DFT results

CuGe4Ni [R-3m, No. 166] was studied in DFT-PBEsol, where its E_f equals -0.07 eV/atom.